Simulation summary

Bi2FeAlO6 (R3), neutral vacant bismuth site (site 1 of 2), 30-atom cell, from the pure elements by PBE => defect formation energy 4.16 eV